Simulation summary

Compound & Symmetry & Method & Mean atomic volume [Å^3/atom] \\
\hline
BiScO2 & R-3 & r²SCAN+rVV10 & 17.6 \\
Sr$_{4}$Co$_{3}$RuO$_{12}$ & Pnnm, no. 58 & r²SCAN+U & 11.8 \\
CeLu2MgN4 & Cmmm & DFT-r2SCAN & 13.5 \\
BaAu$_{3}$GaS$_{4}$ & Pbca, no. 61 & DFT-r2SCAN & 26.0 \\